DFT results

r2SCAN+rVV10 predicts that a-GeO2-SiO2-ZnO-TiO2 (11 mol% SiO2, 10 mol% ZnO and 6 mol% TiO2, balance GeO2) (remark: a learned potential made the glass) has a harmonic specific heat at 100 K of 0.230 J/(g K), a harmonic specific heat at 150 K of 0.331 J/(g K), a harmonic specific heat at 200 K of 0.411 J/(g K), a harmonic specific heat at 250 K of 0.474 J/(g K), a harmonic specific heat at 300 K of 0.525 J/(g K) and a harmonic specific heat at 400 K of 0.597 J/(g K). r2SCAN gives Fe85P15 metallic glass (remark: a learned potential made the glass) a harmonic specific heat at 100 K of 0.246 J/(g K), a harmonic specific heat at 150 K of 0.340 J/(g K), a harmonic specific heat at 200 K of 0.390 J/(g K), a harmonic specific heat at 250 K of 0.418 J/(g K), a harmonic specific heat at 300 K of 0.435 J/(g K) and a harmonic specific heat at 400 K of 0.454 J/(g K). r2SCAN gives B24Co27Fe38Sc11 metallic glass (remark: a learned potential made the glass) a harmonic specific heat at 500 K of 0.524 J/(g K) and a harmonic specific heat at 600 K of 0.534 J/(g K). r2SCAN+rVV10 gives a-Ge15Sb47Te38 (remark: a learned potential made the glass) a harmonic specific heat at 100 K of 0.175 J/(g K), a harmonic specific heat at 150 K of 0.194 J/(g K), a harmonic specific heat at 200 K of 0.202 J/(g K), a harmonic specific heat at 250 K of 0.206 J/(g K), a harmonic specific heat at 300 K of 0.209 J/(g K) and a harmonic specific heat at 400 K of 0.211 J/(g K). r2SCAN+rVV10 gives a-Y0.79Al0.16La0.05O1.5 (remark: a learned potential made the glass) a harmonic specific heat at 100 K of 0.194 J/(g K), a harmonic specific heat at 150 K of 0.297 J/(g K), a harmonic specific heat at 200 K of 0.373 J/(g K), a harmonic specific heat at 250 K of 0.426 J/(g K), a harmonic specific heat at 300 K of 0.464 J/(g K) and a harmonic specific heat at 400 K of 0.510 J/(g K). r2SCAN+rVV10 predicts that a-Zr0.94Al0.06O1.97 (remark: a learned potential made the glass) has a harmonic specific heat at 100 K of 0.176 J/(g K), a harmonic specific heat at 150 K of 0.281 J/(g K), a harmonic specific heat at 200 K of 0.364 J/(g K), a harmonic specific heat at 250 K of 0.425 J/(g K), a harmonic specific heat at 300 K of 0.469 J/(g K) and a harmonic specific heat at 400 K of 0.524 J/(g K). r2SCAN predicts that amorphous Fe68B16Si16 (remark: a learned potential made the glass) has a harmonic specific heat at 100 K of 0.236 J/(g K), a harmonic specific heat at 150 K of 0.344 J/(g K), a harmonic specific heat at 200 K of 0.411 J/(g K), a harmonic specific heat at 250 K of 0.454 J/(g K), a harmonic specific heat at 300 K of 0.481 J/(g K) and a harmonic specific heat at 400 K of 0.514 J/(g K). r2SCAN+rVV10 gives a-Ge36Se50Si14 (remark: a learned potential made the glass) a harmonic specific heat at 500 K of 0.348 J/(g K) and a harmonic specific heat at 600 K of 0.351 J/(g K).